r2SCAN+rVV10 predicts that Al$_{0.75}$Sc$_{0.25}$N (wurtzite), Mg content 8.33% and Si content 8.33% of cation sites (σ = 0, monodomain, single SQS configuration, Al$_{28}$Sc$_{12}$Si$_{4}$Mg$_{4}$N$_{48}$) (remark: this method missed its lab check) has a piezoelectric coefficient d$_{33}$ of 15.6 pm/V, a piezoelectric coefficient d$_{31}$ of -5.7 pm/V, a piezoelectric coefficient d$_{15}$ of -2.8 pm/V and a film piezoelectric modulus d33,f under substrate clamping, along c of 9.53 pm/V.

HSE06 gives Zn$_{i}$ migration in rock-salt MgO (path: the lowest for long-range travel, charge +2) (remark: not checked against measurements) a lowest principal value of the elastic dipole difference, saddle point minus orientation-averaged ground state (positive = expansive) of -15.6 eV, an intermediate principal component of the activation elastic dipole, saddle point minus orientation-averaged ground state (positive if it expands the crystal) of 6.4 eV and a largest principal value of the saddle-point elastic dipole tensor relative to the orientationally averaged ground-state dipole tensor (positive for lattice expansion) of 11.2 eV.

rev-vdW-DF2 gives CH$_{3}$C(CH$_{3}$)NC(CH$_{3}$)NC(CH$_{2}$)CH$_{2}$ adsorbed on the Cu(111) surface (remark: this method missed its lab check) a formation energy relative to CH$_{4}$(g), NH$_{3}$(g) and H$_{2}$(g) of 8.35 eV.

HSE06 predicts that Cu replacing In in c-In$_{2}$O$_{3}$ (charge +1, spin 3/2, on the In site with 6 O at a mean 2.18 Å, about C1 symmetry, nucleus: O with 1 Cu at 2.05 Å and 3 In at 2.17 to 2.22 Å, 2.05 Å from the atom with the most spin) (remark: the ground state is unsure) has a ¹⁷O principal hyperfine coupling constant (smallest in magnitude) of -6.24 MHz, a ¹⁷O principal hyperfine coupling constant (middle by magnitude) of -6.32 MHz, a ¹⁷O A-tensor eigenvalue of largest magnitude of -34.9 MHz and a core contribution to the ¹⁷O Fermi contact term of 7.87 MHz.

PBEsol ΔSCF on r2SCAN+rVV10 geometries predicts that a Cl atom (bonded to Si, and to Ti of the surface; Cl-Si 2.17 Å, Cl-surface Ti 2.64 Å) of intact adsorbed Si2Cl6 on clean C54-TiSi$_{2}$(001) (surface concentration Γ = 0.64 nm⁻²) (remark: its lab check passed, but had no case like this; the thin slab distorts; the surface is metastable, as it has a lower form; partly dissociated, with a bond stretched by over 18%; at best metastable, as a reacted form is lower; a bond of the surface opens) has a BE(Cl 2p3/2) relative to the Fermi edge with single-line experimental calibration of 199.88 eV.

HSE06+rVV10 on r2SCAN+rVV10 geometries gives one Na atom on free-standing monolayer GaSe with one Se vacancy in the upper face (remark: the same calculation in r2SCAN+rVV10 missed its lab check) an E$_{b}$ at the lowest-energy site, relative to the free atom (positive = bound) of 1.76 eV, a transition-state energy relative to the isolated atom, for passage through the sheet of 1.30 eV, a ΔE at the most stable site, relative to an adatom on the defect-free sheet of -1.15 eV and an energy relative to an adatom on the pristine sheet at the transition state for passing through of 1.91 eV.

r²SCAN gives an O atom (bonded to 3 In and 1 Zn; 2.65 Å from the defect) at an O vacancy (charge 0; the missing O was bonded to 1 In and 3 Zn; nearest metals In at 1.5 Å, Zn at 1.5 Å, Zn at 2.4 Å, Zn at 2.9 Å and In at 3.5 Å) in In-Ga-Zn oxide (amorphous, 5:1:6 metal atomic ratio) (remark: such values missed their lab check; a learned potential made the glass; it may ionize in a larger cell; the sign means little, as η is near 1) a ¹⁷O quadrupole coupling constant (C_Q) of 1.61 MHz and an electric field gradient asymmetry parameter of 0.93.

HSE06-D3(BJ)//r2SCAN+rVV10 gives the etch step *AlF + *N + HF(g) + H2O(g) → *AlF-F + *N-H + H2O(g) (HF splitting its H-F bond over AlF and N, with H2O as the proton's relay) on (10$\bar{1}$0) face of AlN with one F adsorbed on each topmost Al site and one H on each topmost N site (A$_{cell}$ = 0.93 nm²) (remark: not checked against measurements; a better way to the gas may need less) an E$_{des}$ of the gaseous product of 0.62 eV.

scalar-relativistic r2SCAN predicts that a two-atom system of uncharged Se and Te in free space (lowest-energy state found, ratio of the interatomic potential to the unscreened nuclear repulsion) (remark: not checked against measurements) has a V(r)/[Z₁Z₂e²/(4πε₀r)] at a separation of 0.3 Å of 0.123, a V(r)/[Z₁Z₂e²/(4πε₀r)] at a separation of 0.35 Å of 0.0977, a V(r)/[Z₁Z₂e²/(4πε₀r)] at a separation of 0.4 Å of 0.0785, a V(r)/[Z₁Z₂e²/(4πε₀r)] at a separation of 0.45 Å of 0.0622, a V(r)/[Z₁Z₂e²/(4πε₀r)] at a separation of 0.5 Å of 0.0501 and a V(r)/[Z₁Z₂e²/(4πε₀r)] at a separation of 0.6 Å of 0.0342.

one-shot HSE06 on r2SCAN+rVV10 orbitals and geometries predicts that a freestanding (100) film of orthorhombic TiO$_{2}$ (brookite, space group Pbca) with a thickness of 6 cation layers (orientation given for a 9.2 × 5.4 × 5.1 Å bulk cell, each surface carrying 1 adsorbed HF per 28 Å²) (remark: not checked against measurements) has a surface energy per unit area (mean of both faces, relative to the crystal and free HF at 0 K) of 0.1 J/m² and an adsorption energy per HF relative to the bare film (negative if favorable) of -1.482 eV.

HSE06 predicts that N on O's site in amorphous InGaZnO4 of low density (5.24 g/cm³) (at an O site originally bonded to Ga at 1.84 Å, Ga at 1.84 Å, Zn at 2.04 Å) (remark: a learned potential made the glass; not checked against measurements, and a related check on crystals missed; a single hole may be bound too weakly; one site in one model) has an effective correlation energy U of 0.57 eV.

transition-state theory on HSE06-D3(BJ)//r2SCAN+rVV10 with a ωB97M-V cluster correction gives the reaction Br* + H* → HBr(g) (recombinative desorption) at the two atoms of one dimer (Ge-Br and Ge-H) on otherwise Cl-covered Si(001)-2×1 (2.36 nm² cell) (remark: r2SCAN+rVV10 missed its lab check on barriers; the products lie above the transition state) a base-10 logarithm of the rate constant in s⁻¹ for crossing the activation barrier at 400 °C of -0.4, a base-10 logarithm of the rate constant in s⁻¹ for crossing the activation barrier at 600 °C of 2.7, a base-10 logarithm of the rate constant in s⁻¹ for crossing the activation barrier at 800 °C of 4.7 and a base-10 logarithm of the rate constant in s⁻¹ for crossing the activation barrier at 1000 °C of 6.1.

r²SCAN predicts that a Si DB (back bonds: 2 Si, 1 O) + Cl near the Al$_{2}$O$_{3}$/Si(001) interface (depth 0.6 Å in the Si, lower (001) face against Al$_{2}$O$_{3}$, interface 2) (remark: one site in one model; the site was built around H, so may be tight; a lower structure may be missing; not checked against measurements) has a passivation energy E$_{pass}$ vs. molecular Cl$_{2}$ (E$_{F}$ = E$_{v}$ + E$_{g}$/2 of Si, exothermic if negative) of -2.85 eV and a passivation energy with HCl, releasing 1/2 H$_{2}$ (negative if exothermic, Fermi level at Si midgap) of -1.89 eV.

PBEsol predicts that Sc on Ta's site in Ta in Im-3m (remark: this method missed its lab check) has a diagonal component of the isotropic elastic dipole tensor, P$_{11}$ = P$_{22}$ = P$_{33}$ (positive for lattice expansion) of 4.0 eV.

PBEsol on HSE06 geometries predicts that Cu replacing Zn complexed with N replacing O in wurtzite ZnO in P6$_{3}$mc, no. 186 (charge +2, spin 1, about Cs symmetry, nucleus: O with 4 Zn at 1.92 to 2.02 Å, 3.93 Å from the atom with the most spin) (remark: rough, as it's sensitive to the k-mesh) has an isotropic ¹⁷O hyperfine constant A$_{iso}$ of -5.61 MHz and an axial component of the ¹⁷O hyperfine tensor, (A∥ − A$_{iso}$)/2 of -0.27 MHz.

harmonic transition-state theory on r2SCAN+rVV10//rev-vdW-DF2 gives the reaction H2O* + O* → 2 OH* on Si-terminated PtSi(011) (axes b < a < c) (remark: the same calculation in rev-vdW-DF2 missed its lab check on barriers; the surface itself rearranges) a log10 k$_{fwd}$ (s⁻¹ per site, unit coverages) at 200 °C of 11.5, a log10 k$_{fwd}$ (s⁻¹ per site, unit coverages) at 300 °C of 11.7 and a log10 k$_{fwd}$ (s⁻¹ per site, unit coverages) at 400 °C of 11.8.